DFT results

Sr2Cu2NpS5 [C2/m] | DFT (r2SCAN) | formation enthalpy: -1.7 eV atom⁻¹
Fe2NbV3(PO4)6 [P1] | r²SCAN+U | formation enthalpy: -2.5 eV atom⁻¹
triclinic CsAg2ReBr8 [No. 2] | r²SCAN+rVV10 | formation enthalpy: -0.7 eV atom⁻¹
VRu2Rh [P4/mmm] | DFT (r2SCAN) | formation enthalpy: -0.2 eV atom⁻¹
HoPtSn [P-62m] | DFT (r2SCAN) | formation enthalpy: -1.2 eV atom⁻¹
trigonal CsCaNpBr6 [No. 163] | r²SCAN+rVV10 | formation enthalpy: -2.1 eV atom⁻¹
tetragonal Sc2ZrCu3 [No. 123] | DFT (r2SCAN) | formation enthalpy: -0.2 eV atom⁻¹
LaTi4(PO4)6 [P1] | r²SCAN+U | formation enthalpy: -2.9 eV atom⁻¹
trigonal selenium (Se) [No. 154] | r²SCAN+rVV10 | formation enthalpy: 0.0 eV atom⁻¹; vs experiment: Se (amorphous): formation enthalpy = 5 kJ/mol (relative to trigonal Se)
K3PaU2O9 [P-3m1] | DFT (r2SCAN) | formation enthalpy: -3.3 eV atom⁻¹
LaNiPuO6 [P-31c] | r²SCAN+U | formation enthalpy: -2.6 eV atom⁻¹
BaLaZnRuO6 [I-4] | DFT (r2SCAN) | formation enthalpy: -2.4 eV atom⁻¹